First-principles data

titanium orthosilicate [I41md] by r²SCAN (remark: doubtful: the cell and its end members may not have kept one structure) -> mixing enthalpy with respect to P42/mnm TiO2 and P42/mnm SiO2 86.30 meV/atom